Simulation summary

the aqueous equilibrium [Fe(OH)3(H2O)]⁻ ⇌ [Fe(OH)4]²⁻ + H⁺
functional: ωB97M-V/SMD//B3LYP-D4 with no outer waters and a literature proton hydration energy
remark: this method missed its lab check; the method's mean absolute error on like measurements is 4.1 log units
pK_a at 25 °C: 16.1
standard Gibbs free energy change for the reaction at 25 °C: 91.8 kJ/mol

loss of H⁺ from [In(C₂H₇O₇P₂)(H₂O)₄]²⁺ to form [In(C₂H₆O₇P₂)(H₂O)₄]⁺ in aqueous solution, ligand, in any protonation state: 1-hydroxyethane-1,1-diphosphonate
functional: LC-ωPBE-D3(BJ)/SMD//B3LYP-D4 with no outer waters and a literature proton hydration energy
remark: the same calculation in ωB97M-V/SMD missed its lab check; the method's mean absolute error on like measurements is 4.1 log units
pK_a at 25 °C: -3.0

acid–base equilibrium [Fe(NH₃)(H₂O)₅]³⁺ ⇌ H⁺ + [Fe(NH₃)(OH)(H₂O)₄]²⁺ in aqueous medium
functional: PBE0-D3(BJ)/SMD//B3LYP-D4 with no outer waters and a literature proton hydration energy
remark: the same calculation in ωB97M-V/SMD missed its lab check; the method's mean absolute error on like measurements is 4.1 log units
pK_a at 25 °C: -5.0

aqueous deprotonation step [SeO₂(OH)]⁻ → [SeO₃]²⁻ + H⁺
functional: ωB97M-V/SMD//B3LYP-D4 with 12 explicit outer waters
remark: this method missed its lab check; the method's mean absolute error on like measurements is 1.6 log units
pK_a at 25 °C: 8.5
standard Gibbs free energy change for the reaction at 25 °C: 48.3 kJ/mol

loss of H⁺ from [Au(OH)(H₂O)₃]²⁺ to form [Au(OH)₂(H₂O)₂]⁺ in aqueous solution
functional: LC-ωPBE-D3(BJ)/SMD//B3LYP-D4 with no outer waters and a literature proton hydration energy
remark: the same calculation in ωB97M-V/SMD missed its lab check; the method's mean absolute error on like measurements is 4.1 log units
pK_a at 25 °C: -9.3

acid–base equilibrium [Ga(NH₂OH)(H₂O)₅]³⁺ ⇌ H⁺ + [Ga(NH₂OH)(OH)(H₂O)₄]²⁺ in aqueous medium, ligand, in any protonation state: hydroxylamine
functional: PBE0-D3(BJ)/SMD//B3LYP-D4 with 12 explicit outer waters
remark: the same calculation in ωB97M-V/SMD missed its lab check; the method's mean absolute error on like measurements is 2.2 log units
pK_a at 25 °C: 0.5

acid dissociation [Ru(OH)(H₂O)₅]⁺ ⇌ [Ru(OH)₂(H₂O)₄] + H⁺ in water
functional: r2SCAN-D4/SMD//B3LYP-D4 with 12 explicit outer waters
remark: the same calculation in ωB97M-V/SMD missed its lab check; the method's mean absolute error on like measurements is 2.6 log units
pK_a at 25 °C: 7.5

acid dissociation [Ni(H₂PO₄)(H₂O)₅]⁺ ⇌ [Ni(HPO₄)(H₂O)₅] + H⁺ in water, ligand, in any protonation state: phosphate
functional: ωB97M-V/SMD//B3LYP-D4 with no outer waters and a literature proton hydration energy
remark: this method missed its lab check; the method's mean absolute error on like measurements is 4.1 log units
pK_a at 25 °C: 3.1
standard Gibbs free energy change for the reaction at 25 °C: 17.7 kJ/mol